Computed values

crystal & space group & theory & result \\
\hline
rhombohedral C2 Mo2 Sc1 Zn5 & R-3m & r²SCAN+rVV10 & largest principal plasma frequency 5.91 eV; plasma frequency spread Δω_p (max − min) 2.56 eV \\
Nb5B8Cl2 & P-3m1 & r²SCAN+rVV10 & largest principal plasma frequency 6.21 eV; plasma frequency spread Δω_p (max − min) 4.68 eV \\
rhombohedral Au2 Cs1 Zn1 & R-3m & r²SCAN+rVV10 & largest principal plasma frequency 5.57 eV; plasma frequency spread Δω_p (max − min) 4.06 eV \\
monoclinic Ta1 Te4 Ti1 & P2/m & r²SCAN+rVV10 & largest principal plasma frequency 4.22 eV; mean in-plane plasma energy ħω_p 4.12 eV \\
tetragonal I2 Sr7 Tl6 & I4/mmm & r²SCAN+rVV10 & largest principal plasma frequency 4.94 eV; plasma frequency spread Δω_p (max − min) 4.26 eV \\
tetragonal Ir1 Pa3 & I-42m & DFT-r2SCAN & largest principal plasma frequency 2.63 eV; best-axis ρλ product 13.0 10⁻¹⁶ Ω m²; product of bulk resistivity and mean free path along the least favourable axis 28.0 10⁻¹⁶ Ω m²; Fermi velocity 1.56 10⁵ m/s \\
CaIn5N2 & P-3m1 & r²SCAN+rVV10 & largest principal plasma frequency 4.96 eV; plasma frequency spread Δω_p (max − min) 3.84 eV \\
LiCuTe2 & Pmm2 & r²SCAN+rVV10 & largest principal plasma frequency 8.12 eV; plasma frequency spread Δω_p (max − min) 6.64 eV \\
tetragonal B2 C1 Nd1 Pt2 & I4/mmm & r²SCAN+rVV10 & largest principal plasma frequency 5.18 eV; plasma frequency spread Δω_p (max − min) 0.15 eV \\
orthorhombic Ca3 Ge3 H2 & Cmcm & r²SCAN+rVV10 & largest principal plasma frequency 4.06 eV; plasma frequency spread Δω_p (max − min) 3.06 eV \\
tetragonal Au4 Bi2 Zn3 & I4/mmm & r²SCAN+rVV10 & largest principal plasma frequency 6.01 eV; plasma frequency spread Δω_p (max − min) 1.78 eV \\
triclinic Ga5 Rh3 & P-1 & r²SCAN+rVV10 & largest principal plasma frequency 2.04 eV; plasma frequency spread Δω_p (max − min) 0.40 eV \\